DFT results

cyclopentadiene adsorbed on Mo(321) | rev-vdW-DF2 (remark: this method missed its lab check on binding energies) | harmonic Gibbs free energy of adsorption at 10 Pa and 200 °C: -1.31 eV | harmonic Gibbs free energy of adsorption at 10 Pa and 300 °C: -1.04 eV | harmonic Gibbs free energy of adsorption at 10 Pa and 400 °C: -0.77 eV
CH3I adsorbed on Si-terminated C54-TiSi2(111) | optB88-vdW//rev-vdW-DF2 (remark: the same calculation in rev-vdW-DF2 missed its lab check on binding energies) | harmonic Gibbs free energy of adsorption at 10 Pa and 200 °C: 0.55 eV | harmonic Gibbs free energy of adsorption at 10 Pa and 300 °C: 0.77 eV | harmonic Gibbs free energy of adsorption at 10 Pa and 400 °C: 0.99 eV
PH3 on (110)-oriented tetragonal MoSi2 with a mixed Mo/Si terminating layer | rev-vdW-DF2 (remark: this method missed its lab check on binding energies) | harmonic Gibbs free energy of adsorption at 10 Pa and 200 °C: -0.39 eV | harmonic Gibbs free energy of adsorption at 10 Pa and 300 °C: -0.17 eV | harmonic Gibbs free energy of adsorption at 10 Pa and 400 °C: 0.05 eV
RuCp2 adsorbed on Ru(10-15) | r²SCAN+rVV10//rev-vdW-DF2 (remark: the same calculation in rev-vdW-DF2 missed its lab check on binding energies; some starts fell apart, so it may be short-lived) | harmonic Gibbs free energy of adsorption at 10 Pa and 200 °C: -2.71 eV | harmonic Gibbs free energy of adsorption at 10 Pa and 300 °C: -2.45 eV | harmonic Gibbs free energy of adsorption at 10 Pa and 400 °C: -2.19 eV
AlHCl2 adsorbed on Al/Sc-terminated Al3Sc(111) | RPBE//rev-vdW-DF2 (remark: the same calculation in rev-vdW-DF2 missed its lab check on binding energies) | harmonic Gibbs free energy of adsorption at 10 Pa and 200 °C: 0.23 eV | harmonic Gibbs free energy of adsorption at 10 Pa and 300 °C: 0.48 eV | harmonic Gibbs free energy of adsorption at 10 Pa and 400 °C: 0.72 eV
SiBr2Cl2 adsorbed on Si-terminated TaSi2(10-12) | r²SCAN+rVV10//rev-vdW-DF2 (remark: the same calculation in rev-vdW-DF2 missed its lab check on binding energies) | harmonic Gibbs free energy of adsorption at 10 Pa and 200 °C: 0.82 eV | harmonic Gibbs free energy of adsorption at 10 Pa and 300 °C: 1.07 eV | harmonic Gibbs free energy of adsorption at 10 Pa and 400 °C: 1.33 eV
CF4/Co(0001) | optB88-vdW//rev-vdW-DF2 (remark: the same calculation in rev-vdW-DF2 missed its lab check on binding energies) | harmonic Gibbs free energy of adsorption at 10 Pa and 200 °C: 0.83 eV | harmonic Gibbs free energy of adsorption at 10 Pa and 300 °C: 1.03 eV | harmonic Gibbs free energy of adsorption at 10 Pa and 400 °C: 1.23 eV
HCl on Si-terminated tetragonal WSi2(112) | rev-vdW-DF2 (remark: this method missed its lab check on binding energies) | harmonic Gibbs free energy of adsorption at 10 Pa and 200 °C: 0.69 eV | harmonic Gibbs free energy of adsorption at 10 Pa and 300 °C: 0.89 eV | harmonic Gibbs free energy of adsorption at 10 Pa and 400 °C: 1.08 eV
CH2CHOH adsorbed on Rh(111) | r²SCAN+rVV10//rev-vdW-DF2 (remark: the same calculation in rev-vdW-DF2 missed its lab check on binding energies; the slab's lower magnetic state isn't used) | harmonic Gibbs free energy of adsorption at 10 Pa and 200 °C: -0.29 eV | harmonic Gibbs free energy of adsorption at 10 Pa and 300 °C: -0.01 eV | harmonic Gibbs free energy of adsorption at 10 Pa and 400 °C: 0.26 eV
AlCpCl2 adsorbed on Al-terminated Al3Ti(110) | RPBE//rev-vdW-DF2 (remark: the same calculation in rev-vdW-DF2 missed its lab check on binding energies) | harmonic Gibbs free energy of adsorption at 10 Pa and 200 °C: 0.47 eV | harmonic Gibbs free energy of adsorption at 10 Pa and 300 °C: 0.74 eV | harmonic Gibbs free energy of adsorption at 10 Pa and 400 °C: 1.01 eV
Ir(acac)(CO)2(ads) on Ir(111), acac: acetylacetonate | RPBE//rev-vdW-DF2 (remark: the same calculation in rev-vdW-DF2 missed its lab check on binding energies) | harmonic Gibbs free energy of adsorption at 10 Pa and 200 °C: 0.47 eV | harmonic Gibbs free energy of adsorption at 10 Pa and 300 °C: 0.77 eV | harmonic Gibbs free energy of adsorption at 10 Pa and 400 °C: 1.06 eV
CH3I/W(110) | rev-vdW-DF2 (remark: this method missed its lab check on binding energies) | harmonic Gibbs free energy of adsorption at 10 Pa and 200 °C: -0.11 eV | harmonic Gibbs free energy of adsorption at 10 Pa and 300 °C: 0.12 eV | harmonic Gibbs free energy of adsorption at 10 Pa and 400 °C: 0.34 eV